Computed values

Crystal & Case & Theory & Remark & Base-10 logarithm of the rate constant (s⁻¹) at 100 °C, with the adsorbed state as the initial state & Base-10 logarithm of the rate constant (s⁻¹) at 200 °C, with the adsorbed state as the initial state & Base-10 logarithm of the rate constant (s⁻¹) at 300 °C, with the adsorbed state as the initial state & Base-10 logarithm of the rate constant (s⁻¹) at 400 °C, with the adsorbed state as the initial state \\
\hline
α-cristobalite SiO2(101) with 4.9 single silanols per nm² & reaction O-SbCl2* + Sb(SiMe3)3 → O-SbCl(Sb(SiMe3)2)* + SiMe3Cl (ligand swap with a co-reactant; following O-H* + SbCl3 → O-SbCl2* + HCl; the grafted Sb is bonded to one O of the surface), 1.63 nm² cell & transition-state theory on HSE06-D3(BJ)//r2SCAN+rVV10 & not checked against measurements & 0.1 & 2.7 & 4.5 & 5.7 \\